According to r²SCAN+rVV10//rev-vdW-DF2, the reaction of adsorbed MoO(NH2)Cl3 with adsorbed H to produce adsorbed MoO(NH2)Cl2 and HCl on the Mo/N-terminated (001) surface of β-Mo2N (remark: this method puts whole depositions too far uphill) has a reaction energy at infinite separation of the adsorbed species of 1.24 eV.
At the rev-vdW-DF2//r²SCAN+rVV10 level, the reaction SiHCl3(g) → SiHCl2* + Cl* (dissociative adsorption) at two neighbouring rebonded atoms at a step's foot (bare Ge and bare Ge) on otherwise H-covered Si(001)-2×1 with rebonded SB steps (4.73 nm² cell) (remark: not checked against measurements) shows an adsorption energy of the reactant before it reacts (negative values mean binding) of -0.41 eV and a reaction energy from separated reactants to product of -1.76 eV.
At the r²SCAN+rVV10 level, vacancy-compensated Al-doped HfO2 (monoclinic, P21/c) with 6.25% Al on cation sites and 1.56% vacancies on O sites (on a (111) polar-phase template at +1% epitaxial strain, in its own energetically favored orientation, one Hf30Al2O63 quasirandom configuration) (remark: the monoclinic phase is strongly distorted) shows a Z*(Al), mean of 3.28 e, a Z*(Hf), mean of 5.17 e and a Z*(O), mean of -2.57 e.
According to r²SCAN+rVV10, a lone Pt adatom on Ti-terminated TiN(111) with nothing else adsorbed (remark: this method missed its lab check on barriers; the program warned about an electronic state; the slab's magnetism may be an artefact) has a lowest hopping diffusion barrier of 0.271 eV.
At the r²SCAN level, β-phase Ga2O3 (C2/m) at a doping level of 1.6×10²¹ cm⁻³ (Y substituting for 4.17% of the Ga atoms) (periodic array of neutral dopants, site beside 6 O, at the undoped r2SCAN lattice, site symmetry m) (remark: not checked against measurements) shows a mean radius R1 of the first coordination shell of Y of 2.208 Å, a distance from Y to its closest neighboring atom of 2.124 Å, a length of the longest bond between yttrium and its nearest neighbours of 2.298 Å, a displacement Δr of Y relative to the host lattice site of 0.20 Å, a mean undoped-host bond length at the substitution site of 1.998 Å and a mean lattice strain Δa/a on cell relaxation of 0.662 %.
At the PBEsol on r²SCAN geometries level, [1-10](001) slip in tetragonal NbAs (niobium arsenide) (I4_1md, no. 109) (glide plane in the 1.97 Å interlayer gap) (remark: not checked against measurements) shows an unstable stacking-fault energy, also relaxed sideways of 1525 mJ/m².
According to r²SCAN+rVV10, the etch step *RuF3 + *F → RuF4(g) (the Ru is an adatom, and takes F from the terrace) on Ru(0001) with 8.9 F per nm² on its terrace (1.01 nm² cell) (remark: not checked against measurements; the open-shell product is less sure) has a reaction energy with the separated products as the final state of 2.79 eV.
At the scalar-relativistic r²SCAN level, a neutral Ne atom interacting with a neutral I atom in vacuum (lowest-energy electronic solution found) shows a ΔE from the lowest to the next-lowest electronic configuration found at R = 2.4 Å of 0.53 eV, a ΔE from the lowest to the next-lowest electronic configuration found at R = 2.6 Å of 0.31 eV, a ΔE from the lowest to the next-lowest electronic configuration found at R = 2.8 Å of 0.17 eV and a ΔE from the lowest to the next-lowest electronic configuration found at R = 3 Å of 0.09 eV.
At the CCSD(T)//ωB97X-D3(BJ) level, the abstraction IrCl3(g) + SiH3(g) → IrCl2(g) + SiH3Cl(g) (remark: the same calculation in ωB97M-V missed its lab check on activation energies; strong spin-orbit coupling is left out; its basis overbinds saddles with such heavy atoms, so the barrier is probably too low) shows a ΔH‡(298 K) from separated reactants on the quartet surface of -185.4 kJ mol⁻¹.
According to transition-state theory on rev-vdW-DF2//r²SCAN+rVV10, the reaction Ru(tmm)(CO)3 → Ru(tmm)(CO)2* + CO (Ru(tmm)(CO)3 = tricarbonyl(trimethylenemethane)ruthenium) at a full inhibitor layer of butylphosphonic acid (bound by BuPO3H2 + OH* → PC4H10O3* + H2O; 4.5 per nm²) on hydroxylated monoclinic ZrO2(-111), with 4.5 bridging OH per nm² (1.33 nm² cell, gas at 10 Pa) (remark: not checked against measurements; a surface atom is drawn up, over an unknown barrier; from a constrained structure, not a true saddle; the final products' energy is unknown; the reference layer relaxed to a lower form; with estimated vibrations) has a log10(r_net / s⁻¹) per site at 150 °C, competing reactions neglected of -100.6, a log10(r_net / s⁻¹) per site at 250 °C, competing reactions neglected of -81.5 and a log10(r_net / s⁻¹) per site at 350 °C, competing reactions neglected of -68.5.
At the optB88-vdW//rev-vdW-DF2 level, the reaction Al(N(CH3)2)3Cl* → Al(N(CH3)2)2Cl* + N(CH3)2* on Al/Ni-terminated NiAl(110) (remark: the same calculation in rev-vdW-DF2 missed its lab check) shows an activation energy from the adsorbed reactant of 0.22 eV.
At the r²SCAN+rVV10 level, an unsupported 6-cation-layer Hf0.5Zr0.5O2 (110) slab cleaved from the tetragonal P42/nmc phase (indexed with a = 3.6 Å, b = 3.6 Å, c = 5.2 Å, alternating Hf/Zr layers, coverage of 2 NH3 per 26 Å² surface cell on each side) (remark: not checked against measurements) shows an energy of the parent bulk crystal relative to the bulk monoclinic (P21/c) phase of 94.9 meV per cation.
At the ωB97M-V//ωB97X-D3(BJ) level, gaseous Sc(NH2)3 (name: triamidoscandium) (remark: not checked against measurements; the ion is at best metastable) shows an adiabatic electron affinity of -0.04 eV and a first VDE of the corresponding monoanion of 0.25 eV.
At the PBEsol on HSE06 geometries level, B on Ge's site in α-quartz GeO2 (P3121) (charge +1, spin 1, about C1 symmetry, nucleus: O with 1 B at 1.44 Å and 1 Ge at 1.81 Å, 2.41 Å from the atom with the most spin) (remark: a lower, rearranged state exists; the sign means little, as η is near 1) shows a ¹⁷O quadrupole coupling constant of 3.63 MHz.
According to ωB97M-V//PBE0-D3(BJ), the gas-phase reaction ZnMe2(NMe3) → ZnMe2 + NMe3 (remark: not checked against measurements) has a DH_298 (bond dissociation enthalpy) of 39.0 kJ mol⁻¹, a Gibbs free energy change of the reaction at 298 K and 1 bar of -3 kJ mol⁻¹, a Gibbs free energy change of the reaction at 500 K and 1 bar of -32 kJ mol⁻¹ and a Gibbs free energy change of the reaction at 700 K and 1 bar of -60 kJ mol⁻¹.
According to detailed balance with unit sticking on rev-vdW-DF2, CH2F2/Ir(211) (remark: this method missed its lab check on binding energies) has a desorption rate constant at 200 °C, log10(k/s⁻¹) of 12.5, a desorption rate constant at 300 °C, log10(k/s⁻¹) of 12.8 and a desorption rate constant at 400 °C, log10(k/s⁻¹) of 13.0.